{"formula": "diamond cubic Si", "sg": "Fd-3m", "case": "Ga on Si's site next to In on Si's site, charge -1, spin 1/2, about C3v symmetry, nucleus: Si with 3 Si at 2.34 to 2.35 Å and 1 Ga at 2.37 Å, 2.37 Å from the atom with the most spin, mean of 3 alike", "xc": "r2SCAN on HSE06 geometries", "remark": "rough, as it's sensitive to the k-mesh; the isotropic part lacks core polarization", "isotropic ²⁹Si hyperfine coupling a [MHz]": -5.10, "axial ²⁹Si hyperfine coupling b (A∥ = a + 2b) [MHz]": -2.29}
{"formula": "alpha-quartz SiO₂", "case": "V_O defect, charge -1, spin 1/2, about C1 symmetry, nucleus: Si with 3 O at 1.67 to 1.70 Å and 1 Si at 2.43 Å, with the most spin", "xc": "PBEsol on HSE06 geometries", "remark": "a lower, rearranged state exists; the isotropic part lacks core polarization", "isotropic ²⁹Si hyperfine coupling a [MHz]": -613, "axial ²⁹Si hyperfine coupling b (A∥ = a + 2b) [MHz]": -27.7}
{"formula": "3C-SiC", "case": "V_Si-O_C complex, 3C polytype, charge +1, spin 3/2, about C3v symmetry, nucleus: Si with 4 C at 1.85 to 1.89 Å, 1.85 Å from the atom with the most spin, mean of 3 alike", "xc": "DFT-HSE06", "remark": "a state with opposed spins is lower; not HSE06's ground state; the isotropic part lacks core polarization", "isotropic ²⁹Si hyperfine coupling a [MHz]": 11.1, "axial ²⁹Si hyperfine coupling b (A∥ = a + 2b) [MHz]": 0.12}
{"formula": "β-Si₃N₄", "case": "Hᵢ-Hᵢ complex, charge -1, spin 1/2, about Cs symmetry, nucleus: Si with 4 N at 1.70 to 1.74 Å, 3.13 Å from the atom with the most spin", "xc": "r2SCAN on HSE06 geometries", "remark": "this charge is never the stable one; the isotropic part lacks core polarization", "isotropic ²⁹Si hyperfine coupling a [MHz]": -121, "axial ²⁹Si hyperfine coupling b (A∥ = a + 2b) [MHz]": -6.51}